DFT results

1. Cd2STe in Pmn2_1: r2SCAN E_form -0.65 eV/atom
2. 3C-GaP: PBE E_form -0.42 eV/atom; vs experiment: formation enthalpy = -102.5 kJ/mol (cubic, 298 K)
3. MoP in P63/mmc: PW91 (remark: doubtful: it includes the strain energy of another functional's geometry) E_form -0.61 eV/atom
4. CuAu in P-6m2: MACE-MPA-0 (machine-learned potential) E_form 0.04 eV/atom; vs experiment: CuAu (phase not stated): formation enthalpy = -4.46 kcal/mol (298.15 K)
5. MoW2S3Se3 in Cm: vdW-DF-cx (remark: doubtful: it includes the strain energy of another functional's geometry) E_form -0.80 eV/atom
6. AuZr2 in I4/mmm: LDA (remark: doubtful: it includes the strain energy of another functional's geometry) E_form -0.41 eV/atom
7. AlGaH6 in Imma: PBE E_form 0.13 eV/atom
8. C11b NbSi2 in I4/mmm: PBEsol E_form -0.56 eV/atom; vs experiment: NbSi2 (P6222): formation enthalpy = -32.1 kcal/mol (298 K)
9. rhombohedral Al4C3 in R-3m: WC (remark: doubtful: it includes the strain energy of another functional's geometry) E_form -0.11 eV/atom; vs experiment: formation enthalpy = -209 kJ/mol, or -0.309 eV/atom (298 K)
10. Zr4HfSe10 in R-3m: PET-MAD-S 1.6 (machine-learned potential) E_form -1.25 eV/atom
11. Hf8C5N in C222: PBE E_form -0.98 eV/atom
12. TaNiAl2 in I-4m2: revPBE (remark: doubtful: it includes the strain energy of another functional's geometry) E_form -0.19 eV/atom
13. rock-salt ZrC: RPBE (remark: doubtful: it includes the strain energy of another functional's geometry) E_form -0.92 eV/atom; vs experiment: formation enthalpy = -197 kJ/mol (fcc metal sublattice, 298 K)
14. Ba2SbVO6 in Pm: revPBE E_form -2.28 eV/atom
15. Ti6NbTaSi8 in Fmmm: AM05 (remark: doubtful: it includes the strain energy of another functional's geometry) E_form -0.57 eV/atom
16. TiS2 in P-3m1: r2SCAN (remark: doubtful: it includes the strain energy of another functional's geometry) E_form -1.50 eV/atom; vs experiment: formation enthalpy = -407.1 kJ/mol (298 K)